According to DFT-PBEsol, the (010) surface of NiSi (nickel silicide) in Pmmn (9.8 Å thin film) has a surface energy of 1.93 J/m2.

At the DFT-PBE level, Fe2NiNO in I4mm shows a lattice constant a of 2.794 Å, a lattice constant c of 13.11 Å, a density of 6.505 g/cm³, a mean distance to the nearest neighbour of 1.938 Å and a shortest distance between two atoms of 1.874 Å.

According to WC, rhombohedral BiFeO3 in R3c has a largest spin moment on one atom of 3.503 μB. Measurements on it find an ordered moment of 3.7 μB (perovskite, for Fe, neutron diffraction).

At the PBE+D4 level, the (11-20) surface of ordered Mg0.5Cd0.5Te in P3m1 (6.9 Å thin film) shows an ionization potential of 5.59 eV.

According to revPBE, NiPdAl4O8 in F-43m (remark: doubtful: it includes the strain energy of another functional's geometry) has an energy of mixing from NiAl2O4 and PdAl2O4 in the Fd-3m structure of 6.560 meV/atom.

According to DFT (LDA), the (010) surface of SnSi2Ge3 in Imm2 (6.0 Å film with H-terminated surfaces) has an ionization potential of 4.37 eV.

According to PBE0@PBE, the (001) surface of cubic CsO4Cl (16.2 Å thin film) has an ionization potential of 8.77 eV.

At the DFT-PBEsol level, the (11-20) surface of ordered CdSe0.5Te0.5 in R3m (11.1 Å thin film) shows an ionization potential of 5.40 eV.

At the DFT-PBEsol level, the (001) surface of cubic CoSe2 (5.8 Å thin film) shows an electron affinity of 4.70 eV.

At the DFT-PBEsol level, the (11-20) surface of HfZrCN in R3m (4.9 Å thin film) shows a surface energy of 3.49 J/m2.

According to rSCAN, phosphorus replacing sulfur (next to 2 Sn and 1 Ti) in TiSn3S8 (titanium tin sulfide) in R-3m (1-in-16 replacement) has a net spin moment of the cell of 1 μB and a largest spin moment on one atom of 0.334 μB.

According to MACE-MPA-0 (machine-learned potential), aluminum replacing nickel in Mn3Ni3AsP2 in P-6 (1-in-9 replacement) (remark: not the ground state) has a substitution energy of 1.18 eV.

At the PBE0@PBE level, a neutral selenium vacancy (next to 2 Bi and 4 Sb) in a sheet of BiSb3Se2Te4 (20-atom supercell) shows an ionization potential of 4.70 eV.

According to DFT-PBE, the Co-Pd compound Co3Pd in Pm-3m has a magnetic moment of 1.36 μB/atom.

According to DFT (r2SCAN), the (110) surface of Mn-Fe-Pt-Co compound MnFePtCo in P4mm (4.1 Å thin film) has a density of states within about 0.2 eV of the Fermi level of 0.518 states/eV per atom, a spin polarisation near the Fermi level of -25.37 % and a largest spin moment on one atom of 4.026 μB.

At the DFT-PBE level, the (10-10) surface of W2AlN in P63/mmc (4.9 Å film) shows a surface energy of 1.84 J/m2.